DFT results

crystal & space group & case & functional & remark & result \\
\hline
NbRh$_{5}$Si & P4/mmm, tetragonal & neutral vacancy on the Si sublattice (VSi), 28-atom cell & DFT-PBEsol & - & DOS within ~0.4 eV of E$_{F}$ 0.881 states/eV per atom \\
WMo$_{8}$ & I4/mmm, tetragonal & neutral C interstitial defect (C$_{i}$), 27-atom cell & hybrid DFT (HSE06) & - & DOS within ~0.4 eV of E$_{F}$ 0.492 states/eV per atom \\
Rb$_{2}$TeAt$_{6}$ & I4/m, tetragonal & (101) facet, 20.2 Å film & MS1 & - & CBM depth below vacuum 4.16 eV \\
Pd$_{6}$CuGa$_{5}$ & P2/m, monoclinic & (001) facet, 18.4 Å film & HSE12s & - & vacuum work function 4.73 eV \\
ordered WGe$_{0.2}$Si$_{1.8}$ & I4mm, tetragonal & Ti-on-W substitution (TiW) (site 3 of 5), 10% Ti & optB88-vdW & - & DOS within ~0.4 eV of E$_{F}$ 0.205 states/eV per atom \\
Ca$_{2}$Ag$_{3}$Ga$_{4}$Al & P-4m2, tetragonal & - & hybrid DFT (HSE06) & - & DOS within ~0.4 eV of E$_{F}$ 0.364 states/eV per atom \\
Mg$_{6}$Pt$_{5}$Ag & - & (001) surface slab, about 14 Å thick ({101} on the underlying tetragonal axes) & optB88-vdW & - & calculated electronic band gap 0.00 eV \\
FePt$_{2}$ & - & (10-10) surface slab, about 13 Å thick, with Ru for the outermost Fe & hybrid DFT (HSE06) & - & DOS within ~0.2 eV of E$_{F}$ 0.442 states/eV per atom; spin polarization around the Fermi energy -29.66 %; largest local spin magnetic moment μ$_{spin}$ 3.681 μ_B \\
Ag$_{9}$Cu & P4/m, tetragonal & (110) facet, 13.5 Å film & EAM (force field) & - & γ$_{surf}$ 1.08 J/m2 \\
CdHg$_{3}$Zn$_{2}$S$_{6}$ & Cm, monoclinic & neutral vacancy on the Hg sublattice (VHg) (site 1 of 3), 36-atom cell, from the pure elements & SevenNet-0+D3(BJ) (machine-learned potential) & - & energy of formation 1.86 eV \\
AgAl$_{2}$Cu$_{2}$ & P4/m, tetragonal & - & PET-MAD-S 1.6 (machine-learned potential) & - & Voigt–Reuss–Hill shear modulus 42.32 GPa; VRH Young's modulus 112.7 GPa; elastic tensor component C$_{11}$ 166.7 GPa; elastic tensor component C$_{12}$ 61.73 GPa; elastic tensor component C$_{13}$ 101.7 GPa; elastic tensor component C$_{33}$ 138.4 GPa \\
MoCoRhCu & I-4m2, tetragonal & - & DFT (r2SCAN) & - & atomic volume 12.7 A^3/atom \\
scheelite CaWO$_{4}$ & - & - & hybrid DFT (HSE06) & - & calculated widest DOS gap near the Fermi level E$_{F}$ 5.710 eV; calculated electronic gap between occupied and empty levels 5.710 eV \\
GdNbO$_{4}$ & C2/c, monoclinic & (010) facet, 5.5 Å film & DFT-PBEsol & - & CBM depth below vacuum 4.27 eV \\
AgHg$_{2}$BS$_{4}$ & Pmn2$_{1}$, orthorhombic & Se-on-S substitution (SeS) (site 3 of 3), 1 in 16 & rMS-RPBEl & doubtful: it includes the strain energy of another functional's geometry & substitution energy 0.03 eV \\
ScHf$_{2}$Zr$_{4}$ & R-3m, rhombohedral & (10-11) facet, 8.2 Å film & DFT-PBEsol & - & γ$_{surf}$ 1.77 J/m2 \\
LiN$_{3}$ & R-3m, rhombohedral & (11-20) facet, 9.7 Å film & DFT (r2SCAN) & - & calculated direct band gap 3.977 eV \\
Ag$_{4}$SiSe$_{4}$ & Cm, monoclinic & (010) facet, 13.2 Å film & DFT-PBEsol & - & γ$_{surf}$ 0.27 J/m2 \\
Au$_{2}$AgSn$_{4}$ & R-3m, rhombohedral & (10-11) facet, 11.6 Å film & DFT (LDA) & doubtful: it includes the strain energy of another functional's geometry & γ$_{surf}$ 0.73 J/m2 \\
RuPS & P2$_{1}$/c, monoclinic & (001) facet, 5.4 Å film & hybrid DFT (HSE06) & - & CBM depth below vacuum 5.04 eV \\
Al4PAsSb2 & P3m1 & - & DFT-PBEsol & - & elastic tensor component C$_{13}$ 33.14 GPa; elastic tensor component C$_{33}$ 131.8 GPa; elastic tensor component C$_{44}$ 25.91 GPa; Voigt-Reuss-Hill Poisson ratio ν$_{VRH}$ 0.280; theoretical Vickers hardness (H$_{v}$, empirical model) 4.939 GPa; speed of sound (longitudinal, polycrystalline) 5.330 km/s \\
stannite Cu$_{2}$CdGeSe$_{4}$ & - & Mg-on-Cu substitution (MgCu), 1 in 8 & DFT (r2SCAN) & - & a-axis lattice constant 5.819 Å; lattice parameter c 11.20 Å; average distance from the impurity site to the 4 nearest atoms 2.568 Å; ΔV$_{atom}$/V$_{atom}$ 2.642 % \\
NpCuPO & P4/nmm, tetragonal & neutral Cu antisite on the P site (CuP), 32-atom cell, from the pure elements & DFT (r2SCAN) & doubtful: it includes the strain energy of another functional's geometry & energy of formation 1.57 eV \\
Pb$_{5}$CdSe$_{6}$ & C2/m, monoclinic & (010) facet, 6.4 Å film & DFT (r2SCAN) & - & ionization potential (IP) 4.41 eV \\
InClBr2 & P1 & sheet, 1 layer & r²SCAN+rVV10 & - & calculated direct band gap 3.866 eV \\
PdNi$_{5}$ & P-3m1, trigonal & - & vdW-DF-C09 & doubtful: it includes the strain energy of another functional's geometry & ΔE$_{f}$ 0.07 eV per atom \\
Rh$_{2}$Pt$_{7}$ & P-31m, trigonal & - & DFT-PBEsol & - & bulk modulus K 290 GPa \\
WMoSSe$_{3}$ & P2$_{1}$/m, monoclinic & ultrathin sheet, 1 layer & r²SCAN+D3(BJ) & doubtful & ionization potential (IP) 5.73 eV \\
WCu$_{4}$Al$_{3}$ & P4/mmm, tetragonal & - & hybrid DFT (HSE06) & - & calculated electronic band gap 0.00 eV \\
MgY$_{2}$Au & P4/mmm, tetragonal & (110) facet, 5.2 Å film & r²SCAN+D3(BJ)-ATM & - & DOS within ~0.2 eV of E$_{F}$ 1.158 states/eV per atom \\
MgRh$_{2}$NiN & P4/mmm, tetragonal & neutral vacancy on the Ni sublattice (VNi), 30-atom cell, from the pure elements & SOGGA11 & doubtful: it includes the strain energy of another functional's geometry & energy of formation 0.96 eV \\
CdHg$_{3}$S$_{2}$Se$_{2}$ & Amm2, orthorhombic & - & PET-MAD-S 1.6 (machine-learned potential) & - & elastic-constant Debye temperature T$_{D}$ 153.7 K \\